Calculated properties

DD-RSH-CAM predicts that P_i in boron carbide (B4C) (Cm, No. 8) has a P–B nearest-neighbour bond length for charge +1 of 1.84 Å.